According to r²SCAN with HSE06 band edges, Ce on the In site in In3GaO6 (R-3) (at the allowed chemical potentials that minimize its formation energy) (remark: further charges may be stable) has an E_form at the VBM (q = +1) of -2.10 eV and an E_form at the VBM (q = 0) of -0.02 eV.

At the HSE06 level, a substitutionally disordered alloy of BAs0.508P0.492 (F-43m) shows a calculated energy gap including spin-orbit interaction of 1.83 eV and a calculated band gap bowing parameter of 0.10 eV.

According to HSE06, the 2H-silver cobaltite (10-11) surface (P6_3/mmc) (terminated by a half-occupied layer of Co, with O beneath, from the bulk band edges) has an electron affinity of 2.9 eV.

At the HSE06 level, N on the O site paired with H in an interstitial position in indium gallium zinc oxide (InGaZnO4) (P2/m) (ordered mixed crystal) (remark: N_O–H_i(+5) may not be converged) shows a metastable transition level (+5/+4) above Ev of 0.89 eV and a metastable transition level (+5/+4) below Ec of 2.10 eV.

At the r²SCAN level, the Sr2CoScAsO3 (001) surface (P4/nmm) (O-terminated, with Sr beneath) shows an isotropic part of the surface stress tensor (positive for tension) of 1.6 N/m.

At the HSE06 level, interstitial H in CuPt-ordered Ga2AsP (R3m) shows a transition level (+1/−1) above Ev of 1.02 eV and a transition level (+1/−1) below Ec of 0.83 eV.

According to r²SCAN with HSE06 band edges, a native Ti interstitial in Sr6TiO8 (Fm-3m) (remark: further charges may be stable) has a transition level (+4/+3) above Ev of 2.38 eV, a transition level (+4/+3) below Ec of 2.37 eV, a triple donor level (+3/+2) above Ev of 3.66 eV and a triple donor level (+3/+2) below Ec of 1.09 eV.

According to r²SCAN with HSE06 band edges, H in an interstitial position in orthorhombic CaGe2O5 (at the allowed chemical potentials that minimize its formation energy) has an E_form at the VBM (q = +1) of -1.95 eV and an E_form at the VBM (q = -1) of 6.07 eV.